r2SCAN+rVV10 predicts that Rb2Au2ThSe4 (C2/m) has an energy above the convex hull of 53 meV/atom, a cohesion energy of 4.14 eV/atom, a mass density of 7.28 g/cm³ and a formation energy with SOC of -1.192 eV/atom.

r2SCAN+rVV10 gives C₃₈H₃₈O₂ (P-1, no. 2) a CBM effective mass of 3.70 m₀.

r2SCAN gives Sc₂Pd₃Ga₅ (Cmc2₁, no. 36) a heat of formation of -0.7 eV/atom.

r2SCAN predicts that Sc2AgSn3 (C2/c) has an EFG Vzz (Sc) of 1.54 ×10²¹ V/m², a ηQ(Sc) of 0.75, a Sc NQCC (absolute value) of 8.18 MHz, a frequency of the uppermost Sc NQR line of 1.65 MHz, an EFG Vzz (Ag) of 3.67 ×10²¹ V/m² and a ηQ(Ag) of 0.56.

r2SCAN+rVV10 gives In₂AlSb₃ (I-4m2, no. 119) an avg. Bader vol. (In) of 27.0 Å3, an avg. Bader vol. (Al) of 10.9 Å3 and an avg. Bader vol. (Sb) of 43.7 Å3.

r2SCAN gives YAu₈Al₄ (I4/mmm, no. 139) a 4d-projected local density of states at the Fermi level per eV per yttrium atom of 0.85, a 5d-projected local density of states at the Fermi level per eV per gold atom of 0.11 and a 3p-projected local density of states at the Fermi level per eV per aluminum atom of 0.36.

r2SCAN predicts that CaMg₂WN₄ (Pmn2₁, no. 31) has an average Ca Bader charge of 1.50 e, an average Mg Bader charge of 1.70 e, an average W Bader charge of 2.44 e and an average N Bader charge of -1.84 e.

r2SCAN+rVV10 predicts that In₂Sn₂S₃ (C2/c, no. 15) has a solar absorptance αs (opaque) of 53 %, a visible light transmittance of a 10 nm film of 22 %, an energy width ΔE of the hyperbolic window of 0.00 eV and a mean imaginary part of the interband dielectric function from 800 to 2500 nm of 9.2.

r2SCAN+rVV10 predicts that Bi₄In₉Ga₃S₂₄ (Pm, no. 6) has an intralayer electron effective mass of 0.40 m₀, a me* (DOS) of 0.72 m₀, a conduction band effective density of states Nc at 300 K of 1.5e+19 cm⁻³, a gap to the next-higher conduction band of 0.03 eV, a hole effective mass mp* of 2.3 m₀ and a hole effective mass parallel to the layers of 2.4 m₀.

r2SCAN predicts that Hf6AlSn2 (P-62m) has an unscreened Drude plasma energy of 2.87 eV, a lowest of the three principal unscreened plasma energies of 1.96 eV, a lowest plasmon energy ħω_pl of 16.17 eV, a negative of the ratio of the real to the imaginary part of the permittivity at 633 nm of 0.04, a solar absorptance αs (opaque) of 47 % and a visible light transmittance of a 10 nm film of 24 %.

r2SCAN+U shifted to the HSE06 gap gives Ca₃FeRhO₆ (R-3c, no. 167) a direct absorption edge (α = 1 μm⁻¹) of 3.00 eV, a calculated optical absorption onset relative to Eg of 0.16 eV, a direct absorption edge (α = 10 μm⁻¹) of 3.19 eV, an α at 589 nm (direct transitions only) of 0.00 per μm and a η_max of an ideal 0.5 μm thick solar cell (direct transitions only) of 4.5 %.

r2SCAN+rVV10 gives C₂₀H₁₆N₆O₈S₂ (P-1, no. 2) a cell volume per atom of 10 Å³/atom.